Simulation summary

| crystal | symmetry | case | functional | result |
|---|---|---|---|---|
| InMnPCl | R3m | sheet, 1 layer | DFT-LDA | density of states within about 0.2 eV of the Fermi energy 0.633 states/eV per atom; spin polarization near the Fermi level -16.47 %; largest local magnetic moment (spin contribution) 3.179 μ_B |
| CSnTi2 MAX phase | - | biaxially strained by +1.6% in the ordered crystal's own (0001) plane | r2SCAN meta-GGA | density of states within about 0.4 eV of the Fermi energy 0.459 states/eV per atom |
| W2MoGe6 | C222 | - | DFT (PBE) | ΔHf 0.07 eV per atom |
| marcasite-type OsP2 | Pnnm, orthorhombic | (0 1 0) face, film 11.8 angstroms in thickness | DFT (PBE) | theoretical Eg (direct) 0.612 eV |